Computed values

Calculations on MgMoTeO6 (P312) (on the lattice of MgMnTeO6) with PBEsol+DMFT yield a highest long-lived on-site d-electron moment in the paramagnetic (PM) phase of 0.000 μ_B and a largest unscreened (instantaneous) d-shell local moment of 1.609 μ_B.

With PBEsol+DMFT, we obtain for LiTiPtTl (F-43m) a highest long-lived on-site d-electron moment in the paramagnetic (PM) phase of 0.000 μ_B and a largest unscreened (instantaneous) d-shell local moment of 1.649 μ_B.

With PBEsol+DMFT, we obtain for MoAl (Cmmm) a highest long-lived on-site d-electron moment in the paramagnetic (PM) phase of 0.088 μ_B, a largest unscreened (instantaneous) d-shell local moment of 1.728 μ_B and a quasiparticle mass enhancement of 1.116.

With PBEsol+DMFT, we obtain for Mo$_{3}$S$_{4}$Se$_{2}$ (Cm) (on the lattice of Hf3S4Se2) a highest long-lived on-site d-electron moment in the paramagnetic (PM) phase of 0.736 μ_B, a largest unscreened (instantaneous) d-shell local moment of 1.946 μ_B and a quasiparticle mass enhancement of 1.453.